Nb7Au [P4/mmm] was studied in r2SCAN, where its Im ε_inter at ħω = 3 eV equals 17 and its Im ε_inter at ħω = 5 eV equals 14.
Within r2SCAN, Mg2AlSn [I4/mmm] is found to have an average volume per atom of 20.9 Å³/atom.